{"formula": "Ti5Rh3", "sg": "P63/mcm", "case": "molybdenum on the titanium site (8-fold site), 1 in 20", "xc": "rev-vdW-DF2", "remark": "doubtful: it includes the strain energy of another functional's geometry", "substitution energy [eV]": 0.77}
{"formula": "BiInSb2Te6", "sg": "Cm", "case": "Br substituting for Te (site 3 of 6), 1 in 18", "xc": "rVV10", "substitution energy [eV]": -0.67}
{"formula": "CaRhGe3", "sg": "I4mm", "case": "Zr substituting for Ca, 1 in 5", "xc": "rMS-RPBEl", "remark": "doubtful: it includes the strain energy of another functional's geometry", "substitution energy [eV]": 0.69}
{"formula": "Sb2AsS2", "sg": "C2/m", "case": "zinc on the antimony site (3-fold site), 1 in 12", "xc": "r²SCAN+rVV10", "substitution energy [eV]": 0.69}
{"formula": "ZrS3", "sg": "P21/m", "case": "lithium on the sulfur site (site 1 of 3), 1 in 24", "xc": "MACE-MPA-0+D3(BJ) (machine-learned potential)", "substitution energy [eV]": -0.66}
{"formula": "Cs4Au3Ag", "sg": "Pmm2", "case": "Cu substituting for Ag, 1 in 4", "xc": "HSE06", "remark": "doubtful: it includes the strain energy of another functional's geometry", "substitution energy [eV]": 0.46}
{"formula": "PtS", "sg": "P42/m", "case": "boron on the platinum site (site 1 of 3), 1 in 16", "xc": "r²SCAN+rVV10", "substitution energy [eV]": 2.93}
{"formula": "Sr3Ga8", "sg": "C2/m", "case": "cadmium on the gallium site (site 2 of 4), 1 in 24", "xc": "PBEsol", "substitution energy [eV]": 0.55}
{"formula": "HfSeH2", "sg": "R3m", "case": "Sb substituting for Se, 1 in 16", "xc": "r2SCAN", "remark": "doubtful", "substitution energy [eV]": 2.87}
{"formula": "NbIrNiZn", "sg": "I-4m2", "case": "copper on the nickel site, 1 in 8", "xc": "HSE06", "remark": "doubtful: it includes the strain energy of another functional's geometry", "substitution energy [eV]": 0.89}
{"formula": "BiAsSe", "sg": "Pnma", "case": "tin on the arsenic site, 1 in 8", "xc": "PET-MAD-S 1.6 (machine-learned potential)", "substitution energy [eV]": 0.36}
{"formula": "La2Zn3Ge", "sg": "Pmm2", "case": "mercury on the zinc site (next to 2 Ge and 1 Zn), 1 in 12", "xc": "MACE-MPA-0 (machine-learned potential)", "substitution energy [eV]": 0.14}
{"formula": "TaRh6Pt5", "sg": "Cmmm", "case": "silver on the platinum site (site 2 of 3), 1 in 15", "xc": "PBEsol", "substitution energy [eV]": 1.28}
{"formula": "cubic Y2O3", "sg": "Ia-3", "case": "Ba substituting for Y (site 1 of 2), 1 in 16", "xc": "SevenNet-0+D3(BJ) (machine-learned potential)", "substitution energy [eV]": 4.23}
{"formula": "orthorhombic perovskite ZnGeO3", "case": "gallium on the zinc site, 1 in 8", "xc": "PBEsol", "remark": "doubtful", "substitution energy [eV]": 0.60}
{"formula": "K2Mo3As3", "sg": "P-6m2", "case": "vanadium on the molybdenum site (site 2 of 2), 1 in 12", "xc": "r2SCAN", "substitution energy [eV]": -0.24}
{"formula": "Ta2W2S7Te", "sg": "P1", "case": "niobium on the tantalum site (4-fold site), 1 in 4", "xc": "SCAN+rVV10", "remark": "doubtful: it includes the strain energy of another functional's geometry", "substitution energy [eV]": -0.25}
{"formula": "Ag5Al3", "sg": "P-4m2", "case": "silicon on the aluminum site (next to 8 Ag and 4 Al), 1 in 12", "xc": "PET-OMAD-S (machine-learned potential)", "substitution energy [eV]": 0.72}
{"formula": "VNi14Ga", "sg": "P4/mmm", "case": "palladium on the nickel site (site 1 of 5), 1 in 28", "xc": "r2SCAN", "remark": "doubtful", "substitution energy [eV]": 0.41}
{"formula": "zinc-blende InSb", "sg": "F-43m", "case": "Rh substituting for In, 1 in 16", "xc": "PBEsol", "remark": "doubtful", "substitution energy [eV]": 1.12}
{"formula": "NbSnS2Se2", "sg": "P-3m1", "case": "indium on the tin site, 1 in 4", "xc": "optB88-vdW", "substitution energy [eV]": 0.00}
{"formula": "γ-Ba4Ta2O9", "sg": "P63/m", "case": "silver on the tantalum site, 1 in 4", "xc": "SevenNet-0 (machine-learned potential)", "substitution energy [eV]": 12.27}
{"formula": "Hf2TaS4Se2", "sg": "P-3m1", "case": "Bi substituting for S (site 2 of 2), 1 in 16", "xc": "r²SCAN+rVV10+SOC", "remark": "doubtful: it includes the strain energy of another functional's geometry", "substitution energy [eV]": 3.48}
{"formula": "Co2ZrSi2", "sg": "I4/mmm", "case": "Ge substituting for Si, 1 in 10", "xc": "PBEsol", "substitution energy [eV]": 0.81}